compound, space group, system, theory, remark, result
In3GaO6, Ia-3, substitutional magnesium impurity at the indium site, HSE06, -, transition level above valence band (+1/-1) 1.08 eV; transition level below conduction band (+1/-1) 1.67 eV
(041)-oriented BaVN2 surface, Cmce, "Ba termination above a half-occupied layer of N and 2 N, from the bulk band edges", HSE06, -, ionization energy 2.02 eV
HfZrO4, Pc, "substitutional tantalum impurity at the hafnium site neighboring a substitutional aluminum impurity at the hafnium site, alloy with ordered site occupancy", r2SCAN, some electrons of Al_Hf–Ta_Hf(-4) may be the host's own; Al_Hf–Ta_Hf(-4) may not be converged; some electrons of Al_Hf–Ta_Hf(-5) may be the host's own; Al_Hf–Ta_Hf(-5) may not be converged, transition level above valence band (-4/-5) 4.61 eV
InGa2As3, Cc, "substitutional magnesium impurity at the gallium site, 4a (0.5, 0.25, -0.0)", HSE06, -, transition level above valence band (0/-1) 0.02 eV; transition level below conduction band (0/-1) 0.99 eV
CaAgAu2Ga2, P-3m1, "(0001) surface, ending in half a plane of Ag over AuGa", r2SCAN, -, outer atoms move out from slab middle (Ag) -0.47 Å
(010)-oriented SrCaCoF7 surface, Pnma, "F termination above F and SrCaCoF3, from the bulk band edges", r2SCAN+U, -, electron affinity 6.08 eV
alpha-quartz SiO2, -, substitutional carbon impurity at the oxygen site neighboring a substitutional arsenic impurity at the silicon site, HSE06, As_Si–C_O(-3) has rearranged away from the named sites; the host may rearrange around As_Si–C_O(-3); As_Si–C_O(-3) may not be converged; As_Si–C_O can rearrange into a lower defect, metastable transition level above valence band (-2/-3) 6.31 eV; metastable transition level below conduction band (-2/-3) 1.47 eV
monoclinic HfO2, -, "diffusion of the Si_Hf-V_Hf complex, -4 charge state", r2SCAN, this method missed its lab check, migration barrier (along [1 -1 -1]) 4.83 eV
(101)-oriented MnAu2 surface, I4/mmm, Au termination above Au, r2SCAN, -, work function 4.67 eV
LaCu2Si2, I4/mmm, "neutral missing silicon atom, at the Si-rich extreme", r2SCAN, -, unrelaxed formation energy 2.52 eV; change of net moment 0.0 μB
AgCuGa2Se4, I-4, "(101) surface, ending in Se over Ga, Se and Ga, from the bulk band edges", HSE06, -, ionization energy 5.86 eV
Hf0.5Zr0.5S3, P21/m, random alloy, r2SCAN+rVV10, -, formation energy -1.42 eV per atom